* monoclinic lanthanum diselenide in P21/c, monoclinic: PBEsol+D3(BJ) V/N 24.1 A^3/atom
* Au2SnSb in R-3m, +1.5% biaxial strain in the (11-20) plane: optB88-vdW V/N 25.0 A^3/atom